thermal ALD of Ni2Al3 on Al-terminated Ni2Al3(10-11) from Ni(iPr-dad)2, then AlH(CH3)2, doses: 10 Pa for 2 s then 100 Pa for 10 s, with 5 s purges, iPr-dad: 1,4-diisopropyl-1,4-diazabutadiene; a mean-field microkinetic model on RPBE//rev-vdW-DF2 (worse than guessing on published processes) (remark: this model missed its lab check; the precursor already loosens a ligand as it lands; the model has no sink for the precursor's carbon, so any that stays limits growth; the cycles deposit an excess of the co-reactant's metal; the co-reactant alone keeps depositing its own metal); net Al gain per ALD cycle at a substrate temperature of 100 °C: 1300 atoms/nm²; net Ni gain per ALD cycle at a substrate temperature of 100 °C: 0.00 atoms/nm²
thermal ALD of NiAl on Al-terminated NiAl(100) from Ni(dmap)2, then AlH(CH3)2, doses: 10 Pa for 2 s then 100 Pa for 10 s, with 5 s purges, dmap: 1-dimethylamino-2-propoxide; a mean-field microkinetic model on optB88-vdW//rev-vdW-DF2 (worse than guessing on published processes) (remark: this model missed its lab check; growth from the precursor alone may be false; the precursor already loosens a ligand as it lands; the model has no sink for the precursor's carbon, so any that stays limits growth; saturation is unsure, as dense layers rebuild the surface; unlimited, CVD-like growth from an endless supply of gas, off the film's composition, with solid C favoured; the amount may depend on the film's assumed reach; the co-reactant alone keeps depositing its own metal); net Al gain per ALD cycle at a substrate temperature of 200 °C: 12000 atoms/nm²; net Ni gain per ALD cycle at a substrate temperature of 200 °C: 1000 atoms/nm²